Calculated properties

## γ-H4NI, substitutional tellurium on the iodine site (Te(I)), sublattice concentration 1/8
DD-r2SCANH results
calculated highest occupied to lowest unoccupied eigenvalue gap: 2.580 eV
M_tot per cell: 1 μB
largest local magnetic moment (spin contribution): 0.583 μB

## Ir-Al-Sn compound Ir4Al3Sn3 (space group No. 10)
PET-OMat-S (machine-learned potential) results
Debye temperature Θ_D from the average sound velocity: 284.6 K

## Au4In4TeSe7 (space group Pm)
PBEsol results
formation enthalpy: -0.3 eV per atom

## Pd-Au-Sn-Bi compound PdAuSnBi (space group No. 156), neutral palladium vacancy (V(Pd)), 36 atoms per supercell
HISS results
N(E) within ~0.4 eV of E_F: 0.350 states/eV per atom

## Sc-Pt-Ga compound Sc3PtGa5 (space group No. 189), (10-10) facet, d_slab = 5.7 Å
HSE06 results
N(E) within ~0.2 eV of E_F: 0.724 states/eV per atom

## Ir-Rh compound Ir2Rh3 (space group No. 11)
PBEsol results
calculated bandgap: 0.0 eV

## Y-Sc-Pd compound YScPd2, (110) film, roughly 7 angstroms thick
WC results
N(E) within ~0.2 eV of E_F: 0.674 states/eV per atom

## titanium gallium carbide Ti2GaC (space group No. 166), neutral carbon interstitial (C(i)), 64 atoms per supercell
PBEsol results
N(E) within ~0.4 eV of E_F: 0.406 states/eV per atom